Rb2P3N3 in Fmmm was studied in DFT (PBEsol) (remark: doubtful: the cell and its end members may not have kept one structure), where its energy of mixing from RbN3 and RbP3 in the I4/mcm structure equals 141.9 meV/atom.